Simulation summary

Q: What does ωB97M-V//ωB97X-D3(BJ) give for the gas-phase reaction Si2H5Cl⁻ → SiH2ClSiH2 + H⁻ (parent molecule: chlorodisilane) (remark: not checked against measurements)?
A: The energy change on dissociation at 0 K is 3.15 eV.

Q: What does ωB97M-V//ωB97X-D3(BJ) give for the gas-phase dissociation BMeEt⁺ → BMe⁺ + C2H5 (remark: not checked against measurements)?
A: The energy change on dissociation at 0 K is 5.95 eV.

Task: estimate the ωB97M-V//ωB97X-D3(BJ) result for the gas-phase dissociation RuMe3⁻ → RuMe2 + CH3⁻ (remark: not checked against measurements).
Answer: energy change on dissociation at 0 K 3.23 eV

Q: What does ωB97M-V//ωB97X-D3(BJ) give for the splitting of a free, rearranged Hf(O)H2⁺ ion into neutral HfH2 and a singly charged oxygen cation (remark: not checked against measurements; spin-contaminated)?
A: The energy change on dissociation at 0 K is 14.24 eV.

Q: What does ωB97M-V//ωB97X-D3(BJ) give for the dissociation of InH2(NH2)⁺ into InH2 and NH2⁺ in the gas phase (remark: not checked against measurements)?
A: The energy change on dissociation at 0 K is 5.82 eV.

Q: What does ωB97M-V//ωB97X-D3(BJ) give for the gas-phase dissociation InMe2(OMe)⁺ → InMe2⁺ + OCH3 (remark: not checked against measurements)?
A: The energy change on dissociation at 0 K is 0.93 eV.

Task: estimate the ωB97M-V//ωB97X-D3(BJ) result for the gas-phase dissociation Si(iPr)Cl3⁺ → Si(iPr)Cl2⁺ + Cl (remark: not checked against measurements).
Answer: energy change on dissociation at 0 K 2.14 eV

Task: estimate the ωB97M-V//ωB97X-D3(BJ) result for the gas-phase dissociation Si(nBu)Cl2⁺ → SiCl2⁺ + nBu (remark: not checked against measurements).
Answer: energy change on dissociation at 0 K 4.79 eV